Simulation summary

We ran r2SCAN ΔSCF on r2SCAN+rVV10 geometries on a C atom (in C9H24HfN3; bonded to 2 H, N and C; one of 3 alike) of the adsorbed product of the step O-H* + Hf(NEtMe)4 → O-Hf(NEtMe)3* + HNEtMe on α-cristobalite SiO2(101) with 4.9 single silanols per nm² (coverage 0.61 per nm²) (remark: its lab check passed, but had no case like this; the product may have lower forms) and found that its core-level C 1s binding energy (from the vacuum level of the adsorbate-free surface, calibrated to one measured line) is 290.81 eV.